Calculated properties

Crystal, Theory, V(300 K) from PBEsol including phonons [Å³ per atom]
scheelite-type BaWO₄, "PBEsol, at 300 K with vibrations", 16.66